Calculated properties

When In7Sn2 in P-31m (-0.8% biaxial strain in the (11-20) plane) is calculated with r2SCAN meta-GGA, the strain normal to the (11-20) plane is 0.790 %.

When MgZn2S3 in P3m1, trigonal is calculated with HSE06 hybrid DFT, the calculated smallest direct gap is 3.564 eV.